First-principles data

At the r²SCAN+rVV10 level, Tl₅YS₄ (space group P2/m, #10) shows a crystallographic density D_x of 7.35 g/cm3 and a cohesive energy per atom of 3.75 eV per atom.
At the r²SCAN+rVV10 level, BaAl₂Si₂ (space group I4/mmm, #139) shows a crystallographic density D_x of 3.62 g/cm3, an energy above the lowest-energy combination of other phases of 10 meV per atom, a cohesive energy per atom of 4.24 eV per atom and a N(E_F) of 0.18 per eV per atom.
At the r²SCAN+U level, K₃Co₄O₈ (space group P4mm, #99) shows a crystallographic density D_x of 3.52 g/cm3, an energy above the lowest-energy combination of other phases of 126 meV per atom and a N(E_F) of 0.25 per eV per atom.
According to r²SCAN+U, CoH₂F₄(HF₂) (space group P1̄, #2) has a crystallographic density D_x of 2.38 g/cm3.
According to DFT (r2SCAN), VSb₂ (space group I4/mcm, #140) (no spin) has a crystallographic density D_x of 8.13 g/cm3, a cohesive energy per atom of 3.31 eV per atom and a N(E_F) of 0.752 per eV per atom.
At the r²SCAN+U level, Ba3Fe3O7 (space group P4/mmm) shows a crystallographic density D_x of 5.98 g/cm3.
According to DFT (r2SCAN), NaMn₂F₅ (space group P4̄2m, #111) has a crystallographic density D_x of 3.53 g/cm3, an energy above the lowest-energy combination of other phases of 298 meV per atom and a cohesive energy per atom of 4.11 eV per atom.
At the DFT (r2SCAN) level, Lu₂Fe₃Al (space group P6₃/mmc, #194) shows a crystallographic density D_x of 9.19 g/cm3, an energy above the lowest-energy combination of other phases of 0 meV per atom, a cohesive energy per atom of 4.57 eV per atom and a N(E_F) of 0.72 per eV per atom.
According to DFT (r2SCAN), Nb₂Mo₂Fe₃ (space group P6/mmm, #191) has a crystallographic density D_x of 8.96 g/cm3, an energy above the lowest-energy combination of other phases of 83 meV per atom, a cohesive energy per atom of 5.44 eV per atom and a N(E_F) of 0.83 per eV per atom.
According to DFT-PBE, La₅Pb₃I (space group P6₃/mcm, #193) has a crystallographic density D_x of 7.89 g/cm3, an energy above the lowest-energy combination of other phases of -21 meV per atom, a cohesive energy per atom of 4.24 eV per atom and a N(E_F) of 0.76 per eV per atom.
At the DFT (r2SCAN) level, RbAuF₄ (space group I4/mcm, #140) shows a crystallographic density D_x of 5.23 g/cm3, an energy above the lowest-energy combination of other phases of -100 meV per atom and a cohesive energy per atom of 3.24 eV per atom. Measurements on it find a density of 5.25 g/cm³ (KBrF4 type, powder, X-ray density).
At the DFT (r2SCAN) level, Li2B2O3F2 (space group Ccc2) shows a crystallographic density D_x of 2.39 g/cm3, an energy above the lowest-energy combination of other phases of 76 meV per atom and a cohesive energy per atom of 5.62 eV per atom.
At the DFT (r2SCAN) level, Ga₅Al(BO₃)₆ (space group P1̄, #2) shows a crystallographic density D_x of 4.77 g/cm3, an energy above the lowest-energy combination of other phases of 2 meV per atom and a cohesive energy per atom of 5.98 eV per atom.
At the DFT (r2SCAN) level, ZnSb₆O₁₃ (space group R3, #146) shows a crystallographic density D_x of 5.89 g/cm3, an energy above the lowest-energy combination of other phases of 65 meV per atom and a cohesive energy per atom of 4.14 eV per atom.
At the DFT-PBE level, La₂MoO₆ (space group Fm3̄m, #225) shows a crystallographic density D_x of 6.54 g/cm3, an energy above the lowest-energy combination of other phases of 323 meV per atom and a cohesive energy per atom of 6.35 eV per atom.
At the DFT (r2SCAN) level, Cs₂Ni₃Sn₅Bi₂ (space group P6/mmm, #191) shows a crystallographic density D_x of 6.37 g/cm3, an energy above the lowest-energy combination of other phases of 47 meV per atom, a cohesive energy per atom of 3.26 eV per atom and a N(E_F) of 0.57 per eV per atom.
At the DFT (r2SCAN) level, RbLiMg2F6 (space group P-31m) shows a crystallographic density D_x of 2.83 g/cm3 and a cohesive energy per atom of 4.62 eV per atom.
According to r²SCAN+U+rVV10, KFeCl₄ (space group C2, #5) has a crystallographic density D_x of 2.38 g/cm3.
At the r²SCAN+rVV10 level, KAlF₄ (space group P4/mbm, #127) shows a crystallographic density D_x of 3.09 g/cm3, an energy above the lowest-energy combination of other phases of -2 meV per atom and a cohesive energy per atom of 5.06 eV per atom.
At the DFT (r2SCAN) level, CsAuF₄ (space group Immm, #71) shows a crystallographic density D_x of 5.94 g/cm3, an energy above the lowest-energy combination of other phases of -101 meV per atom and a cohesive energy per atom of 3.24 eV per atom.
According to DFT (r2SCAN), ScBeGa (space group P63/mmc) has a crystallographic density D_x of 4.43 g/cm3, an energy above the lowest-energy combination of other phases of 13 meV per atom, a cohesive energy per atom of 4.04 eV per atom and a N(E_F) of 0.43 per eV per atom.
At the r²SCAN+rVV10 level, CoMnO₃(OH) (space group Pm, #6) shows a crystallographic density D_x of 5.44 g/cm3, an energy above the lowest-energy combination of other phases of 22 meV per atom and a cohesive energy per atom of 4.77 eV per atom.
According to DFT-PBE, Gd₂ZnS₄ (space group Fd3̄m, #227) has a crystallographic density D_x of 4.91 g/cm3, an energy above the lowest-energy combination of other phases of 74 meV per atom and a cohesive energy per atom of 4.62 eV per atom.
At the DFT-PBE level, Cr₃Fe₅Ge₃ (space group P3m1, #156) shows a crystallographic density D_x of 8.09 g/cm3, an energy above the lowest-energy combination of other phases of 83 meV per atom, a cohesive energy per atom of 4.40 eV per atom and a N(E_F) of 0.85 per eV per atom.
According to DFT (r2SCAN), PdZn (space group P2₁3, #198) (no spin) has a crystallographic density D_x of 9.93 g/cm3, a cohesive energy per atom of 3.28 eV per atom and a N(E_F) of 0.398 per eV per atom.
According to DFT (r2SCAN), Ba₂LaNbO₆ (space group Fm3̄m, #225) has a crystallographic density D_x of 6.08 g/cm3, an energy above the lowest-energy combination of other phases of 26 meV per atom and a cohesive energy per atom of 6.42 eV per atom.
At the r²SCAN+rVV10 level, Ni₂SbF₆ (space group P3̄1m, #162) shows a crystallographic density D_x of 4.91 g/cm3, an energy above the lowest-energy combination of other phases of 269 meV per atom, a cohesive energy per atom of 3.99 eV per atom and a N(E_F) of 0.31 per eV per atom.
According to DFT (r2SCAN), Li₂MgCr₂O₈ (space group P3̄, #147) has a crystallographic density D_x of 2.77 g/cm3, an energy above the lowest-energy combination of other phases of 12 meV per atom and a cohesive energy per atom of 4.85 eV per atom.
According to r²SCAN+rVV10, PdSiBr₇ (space group P1̄, #2) (no spin) has a crystallographic density D_x of 4.16 g/cm3, a cohesive energy per atom of 2.79 eV per atom and a N(E_F) of 0.717 per eV per atom.
At the DFT (r2SCAN) level, Fe₃GeH (space group Pm3̄m, #221) shows a crystallographic density D_x of 7.79 g/cm3, an energy above the lowest-energy combination of other phases of 63 meV per atom, a cohesive energy per atom of 4.04 eV per atom and a N(E_F) of 0.48 per eV per atom.
At the DFT (r2SCAN) level, Ni2Ga3Bi (space group R-3m) shows a crystallographic density D_x of 8.37 g/cm3, an energy above the lowest-energy combination of other phases of 62 meV per atom, a cohesive energy per atom of 3.64 eV per atom and a N(E_F) of 0.31 per eV per atom.
At the DFT-PBEsol level, Cs₃CuCoO₅ (space group C2/m, #12) shows a crystallographic density D_x of 4.37 g/cm3.